DFT results

formula	space group	system	functional	Bader charge of Be (in the lowest state) [e]	magnetic moment of Be (in the lowest state) [μB]	relaxation volume (in the lowest state) [Å³]	shortest Be-Si distance (in the lowest state) [Å]	shortest Be-Ti distance (in the lowest state) [Å]
titanium disilicide	Fddd, orthorhombic	beryllium diffusion by exchange with a vacancy, on the Si sublattice, in a pair with one Si vacancy, cell setting with a < b < c	r2SCAN meta-GGA	0.86	0	-0.6	2.28	2.48